DFT results

[HSE06 hybrid DFT] AlIn4P2As3 (Cm), (010)-oriented surface, 8.4 Å thick film: calculated smallest direct gap = 1.868 eV